## TlIO4 (space group I41/a, tetragonal), (0 0 1)-oriented surface, 12.6 Å film
LDA results
remark: doubtful: it includes the strain energy of another functional's geometry
surface energy per unit area: 0.35 J/m²

## K2In2AsP (space group P-1)
PET-MAD-S 1.6+D3(BJ) (machine-learned potential) results
shear modulus (VRH average): 7.89 GPa
Young's modulus (Voigt–Reuss–Hill average): 21.81 GPa
highest Γ-point phonon frequency of the simulation cell: 268.1 cm⁻¹
excess enthalpy over a mechanical mixture of C2/m KInP and C2/m KInAs: 0.721 meV per atom
Hill-averaged Poisson ratio: 0.381
polycrystalline longitudinal sound velocity: 3.252 km/s